First-principles data

Stillinger-Weber (force field) gives Hg3ZnS3Te (Pm) (remark: without LO-TO splitting) a top optical phonon of 414 cm⁻¹. PET-OMat-S (machine-learned potential) predicts that Sr₂MnO₃ (#71) (remark: without LO-TO splitting) has a top optical phonon of 538 cm⁻¹. r²SCAN gives Cd₅ZnS₄Te₂ (#156) (remark: without LO-TO splitting) a top optical phonon of 317 cm⁻¹. r²SCAN predicts that YScGe2O7 (C2) (-2.4% biaxial strain in the (001) plane, other dimensions held) (remark: without LO-TO splitting) has a top optical phonon of 947 cm⁻¹. PBEsol gives chalcopyrite ZnSiSb₂ (under biaxial strain of +1% in the (100) plane, other dimensions fixed) (remark: without LO-TO splitting) a top optical phonon of 330 cm⁻¹. PBEsol gives Sr₂NiO₃ (#71) (remark: without LO-TO splitting) a top optical phonon of 574 cm⁻¹. r²SCAN predicts that CuTiF₆ (#225) (remark: doubtful; without LO-TO splitting) has a top optical phonon of 689 cm⁻¹. PBEsol predicts that CdZn3S3Se (R3m) (+4.5% shear strain between [0001] and [11-20]) (remark: without LO-TO splitting) has a top optical phonon of 335 cm⁻¹. PET-OMat-S (machine-learned potential) predicts that LaCd₅ (#191) (remark: without LO-TO splitting) has a top optical phonon of 175 cm⁻¹. HSE06 predicts that beta-CoGa ((111) biaxial strain, ε = +3%) (remark: without LO-TO splitting) has a top optical phonon of 260 cm⁻¹. BEEF-vdW predicts that fluorite-type SrBr₂ (remark: without LO-TO splitting) has a top optical phonon of 108 cm⁻¹. r²SCAN gives La₇In (#225) (+4.5% strain along [110], no Poisson relaxation) (remark: without LO-TO splitting) a top optical phonon of 87 cm⁻¹. PBEsol gives Al₂In₂N₂PAs (#25) ((100) biaxial strain, ε = -1%) (remark: without LO-TO splitting) a top optical phonon of 614 cm⁻¹. r2SCAN+rVV10 predicts that GeBi4Te7 (P-3m1) (-3% biaxial strain in the (0001) plane, other dimensions held) (remark: without LO-TO splitting) has a top optical phonon of 165 cm⁻¹. r²SCAN gives Ni₂Si₃ (#194) (remark: without LO-TO splitting) a top optical phonon of 384 cm⁻¹. HISS gives MgCd₂S₂Te (#156) (pressure: 3 GPa) (remark: without LO-TO splitting) a top optical phonon of 330 cm⁻¹.